r2SCAN run on CuNiSr2Sb2 (P-6m2), (0001) biaxial strain, ε = +1.2% finished: V/N = 26.1 A^3/atom
PBEsol run on ordered In0.25Ga0.75S (Pm) finished: crystallographic density D_x = 4.524 g/cc, unit-cell edge length b = 3.703 angstrom, lattice parameter β (conventional cell) = 91.06 degrees, average bond length from In to its 4 closest atoms = 2.551 angstrom
MACE-MPA-0 (machine-learned potential) run on SrLaRu2Sn2 (P4mm) finished: G_VRH = 25.91 GPa, polycrystalline Young's modulus (Hill) = 66.15 GPa, C11 = 96.14 GPa, C12 = 38.77 GPa, C13 = 28.28 GPa, C33 = 69.70 GPa
PBEsol run on Na2SiSeO6 (R3), constrained to the Na2SiTeO6 lattice finished: calculated direct band gap = 2.346 eV